Calculated properties

Calculations on an Co atom dissolved interstitially in amorphous TeO2 (charge +1, Fermi level at mid-gap, mean over cells' lowest sites) with DD-PBE0 on r2SCAN geometries (remark: not checked against measurements; a learned potential made the glass; charge or spin leaves the guest in some cells) yield a dissolution energy with respect to a free Co atom of -4.10 eV. Calculations on F trapped at a vacancy of P in MoP (space group P-6m2, No. 187) (F next to 6 Mo and 1 P, including the vacancy's formation, F taken from F2 gas, removed P referred to the pure element) with r2SCAN meta-GGA (remark: not checked against measurements) yield an energy of solution ΔE_sol (ZPE not included) of 0.97 eV and an E_sol (with ZPE) of 0.99 eV. With r2SCAN meta-GGA, we obtain for an interstitial Ga solute atom in hydrogenated amorphous silicon carbonitride SiCN:H (21% H) (charge +1, Fermi level at mid-gap, mean over cells' lowest sites) (remark: not checked against measurements; the glass is a bond-switching model; the guest binds to a flaw of the glass in some cells; the glass settled further in some cells) a solution energy relative to bulk Ga of 0.10 eV. With PBEsol on r2SCAN geometries, we obtain for an Hf atom dissolved interstitially in amorphous Ta39Al14N47 (relaxed from the largest voids, mean over sites) (remark: not checked against measurements; a learned potential made the glass; an estimate, as the glass settled further at some sites) a solution energy relative to bulk Hf of -0.51 eV. With PBEsol on rescaled r2SCAN geometries, we obtain for P trapped at a vacancy of Al in Ru2Al3 (space group I4/mmm, No. 139) (the lowest of the inequivalent Al sites, P next to 5 Ru and 5 Al, including the vacancy's formation, P taken from PH3 with release of H2, removed Al referred to the pure element) (remark: not checked against measurements) an energy of solution ΔE_sol (ZPE not included) of -0.51 eV and a zero-point-corrected dissolution energy (zero-point term from r²SCAN) of -0.69 eV. With RPBE on r2SCAN geometries, we obtain for an In_N center in MoN (space group Pnma, No. 62) (rich limits set by the pure elements or spontaneous vacancies, ignoring other compounds) (remark: not checked against measurements; the perfect host can distort, which makes this less sure) a heat of solution of bulk indium at the Mo-rich limit of 8.08 eV and a heat of solution of bulk indium at the N-rich limit of 8.52 eV. With PBEsol on r2SCAN geometries, we obtain for Pd on Si's site in IrSi (space group Pnma) (remark: not checked against measurements) a defect formation energy of dissolved Pd, chemical potentials fixed by bulk Pd and bulk Si of 3.01 eV. Calculations on a Na_Nb center in NbAl3 (space group I4/mmm, No. 139) with PBEsol on r2SCAN geometries (remark: not checked against measurements) yield a defect formation energy of dissolved Na, chemical potentials fixed by bulk Na and bulk Nb of 3.10 eV. Calculations on a Zr_Os center in OsAl (space group Pm-3m, No. 221) with r2SCAN meta-GGA (remark: not checked against measurements) yield a defect formation energy of dissolved Zr, chemical potentials fixed by bulk Zr and bulk Os of 0.22 eV. With r2SCAN meta-GGA, we obtain for an Al_Ni center in Ni2Si (space group Pnma, No. 62) (the lowest of the inequivalent sites) (remark: not checked against measurements) a defect formation energy of dissolved Al, chemical potentials fixed by bulk Al and bulk Ni of 0.75 eV. Calculations on one H2 molecule in vitreous HfAl2O5 (at one cell's lowest site, centred 2.39 Å from the nearest atom of the undisturbed glass, closest contact H to O 2.16 Å) with PBE0-D3(BJ) on r2SCAN+rVV10 geometries (remark: not checked against measurements; a learned potential made the glass; for the intact gas, which may also react with the glass) yield a binding energy of the dissolved species in the host (free gas as zero, negative if bound) of 0.08 eV. Calculations on a Ni_Ta center in Ta2AlC (space group P63/mmc, No. 194) with optB86b-vdW on r2SCAN geometries (remark: not checked against measurements) yield a defect formation energy of dissolved Ni, chemical potentials fixed by bulk Ni and bulk Ta of 2.14 eV. Calculations on one N2 molecule in vitreous TiO2 (at one cell's lowest site, centred 2.07 Å from the nearest atom of the undisturbed glass, closest contact N to Ti 2.43 Å) with r2SCAN+rVV10 (remark: not checked against measurements; a learned potential made the glass) yield a binding energy of the dissolved species in the host (free gas as zero, negative if bound) of 1.17 eV and a vibrational zero-point contribution to the solution energy E_sol of 0.07 eV. With PBEsol on rescaled r2SCAN geometries, we obtain for P trapped at a vacancy of Ti in Ti2N (space group P42/mnm, No. 136) (P next to 5 Ti and 1 N, host N displaced off the lattice sites, including the vacancy's formation, P taken from P2 gas, removed Ti referred to the pure element) (remark: not checked against measurements) an energy of solution ΔE_sol (ZPE not included) of 2.16 eV and a zero-point-corrected dissolution energy (zero-point term from r²SCAN) of 2.19 eV. Calculations on Na on Ta's site in Ta2C (space group P-3m1) (rich limits set by the pure elements or spontaneous vacancies, ignoring other compounds) with PBEsol on r2SCAN geometries (remark: not checked against measurements) yield a heat of solution of bulk sodium at the Ta-rich limit of 4.84 eV and a heat of solution of bulk sodium at the C-rich limit of 3.84 eV. With r2SCAN+rVV10 on r2SCAN geometries, we obtain for atomic Y incorporated interstitially in silicon-rich a-SiN:H ([H] = 13 at.%) (charge +1, Fermi level at mid-gap, mean over cells' lowest sites) (remark: not checked against measurements; the glass is a bond-switching model) a solution energy relative to bulk Y of -1.54 eV and a dissolution energy with respect to a free Y atom of -5.88 eV. Calculations on an Mo atom dissolved interstitially in amorphous ZrO2 (charge 0, mean over cells' lowest sites) with r2SCAN+rVV10 on r2SCAN geometries (remark: not checked against measurements; a learned potential made the glass; an electronic state is unsure) yield a solution energy relative to bulk Mo of 2.82 eV and a dissolution energy with respect to a free Mo atom of -3.17 eV. Calculations on a Mn_Nb center in NbC (space group Fm-3m, No. 225) with optB86b-vdW on r2SCAN geometries (remark: not checked against measurements) yield a defect formation energy of dissolved Mn, chemical potentials fixed by bulk Mn and bulk Nb of 2.45 eV. Calculations on an interstitial Ca solute atom in hydrogenated amorphous silicon carbonitride SiCN:H (21% H) (charge +2, Fermi level at mid-gap, mean over cells' lowest sites) with PBEsol on r2SCAN geometries (remark: not checked against measurements; the glass is a bond-switching model; the guest binds to a flaw of the glass in some cells; the glass settled further in some cells; this method may prefer other sites) yield a solution energy relative to bulk Ca of -1.59 eV and a dissolution energy with respect to a free Ca atom of -3.70 eV. With DD-PBE0 on r2SCAN geometries, we obtain for an extra Ti atom in organosilicate glass (SiCOH) whose bridges are one-quarter CH2 (charge 0, mean over cells' lowest sites) (remark: not checked against measurements; the glass is a bond-switching model) a dissolution energy with respect to a free Ti atom of -2.17 eV. Calculations on a Nb_Ni center in NiSi2 (space group Fm-3m, No. 225) with RPBE on r2SCAN geometries (remark: not checked against measurements) yield a defect formation energy of dissolved Nb, chemical potentials fixed by bulk Nb and bulk Ni of 2.56 eV. Calculations on an Os_C center in TaC (space group Fm-3m, No. 225) with optB86b-vdW on r2SCAN geometries (remark: not checked against measurements) yield an Os impurity formation energy, referenced to bulk Os and diamond of 6.69 eV. With r2SCAN+rVV10 on rescaled r2SCAN geometries, we obtain for B trapped at a vacancy of Si in TiSi2 (space group Cmcm, No. 63) (the lowest of the inequivalent Si sites, B next to 2 Si and 6 Ti, including the vacancy's formation, B taken from α-rhombohedral B, removed Si referred to the pure element) (remark: not checked against measurements) an energy of solution ΔE_sol (ZPE not included) of 0.35 eV. With r2SCAN+rVV10 on r2SCAN geometries, we obtain for an Mo atom dissolved interstitially in amorphous Y2Si2O7 (charge +3, Fermi level at mid-gap, mean over cells' lowest sites) (remark: not checked against measurements; a learned potential made the glass) a solution energy relative to bulk Mo of 2.19 eV and a dissolution energy with respect to a free Mo atom of -3.80 eV. Calculations on a Ge_i center in Mo2N (space group I41/amd, No. 141) with PBEsol on r2SCAN geometries (remark: not checked against measurements; the host's order may not be its lowest; the perfect host can distort, which makes this less sure; a lower, disordered structure isn't counted) yield a solution energy of Ge relative to bulk Ge of 3.87 eV. Calculations on Co on C's site in ZrC (space group Fm-3m) with PBEsol on r2SCAN geometries (remark: not checked against measurements) yield a Co impurity formation energy, referenced to bulk Co and diamond of 4.48 eV. Calculations on an interstitial vanadium atom in TaN (space group P-6m2, No. 187) with r2SCAN meta-GGA (remark: not checked against measurements) yield a solution energy of V relative to bulk V of 9.63 eV. With RPBE on r2SCAN geometries, we obtain for an Y_Al center in IrAl (space group Pm-3m, No. 221) (remark: not checked against measurements) a defect formation energy of dissolved Y, chemical potentials fixed by bulk Y and bulk Al of 1.51 eV. Calculations on a Ru_Nb center in NbSi2 (space group P6222, No. 180) with RPBE on r2SCAN geometries (remark: not checked against measurements) yield a defect formation energy of dissolved Ru, chemical potentials fixed by bulk Ru and bulk Nb of 0.76 eV. With optB86b-vdW on r2SCAN geometries, we obtain for interstitial Pd in ZrN (space group Fm-3m) (remark: not checked against measurements; it pushes an atom of N off its site) a solution energy of Pd relative to bulk Pd of 8.22 eV. With r2SCAN meta-GGA, we obtain for a single Sb interstitial in amorphous sp² BN (charge +2, Fermi level at mid-gap, mean over cells' lowest sites) (remark: not checked against measurements; the glass is a bond-switching model; the glass settled further in some cells) a solution energy relative to bulk Sb of 2.77 eV and a dissolution energy with respect to a free Sb atom of 0.23 eV. With r2SCAN meta-GGA, we obtain for an Ag_Au center in AuAl2 (space group Fm-3m, No. 225) (rich limits set by the pure elements or spontaneous vacancies, ignoring other compounds) (remark: not checked against measurements) a heat of solution of bulk silver at the Au-rich limit of 1.48 eV and a heat of solution of bulk silver at the Al-rich limit of 0.03 eV.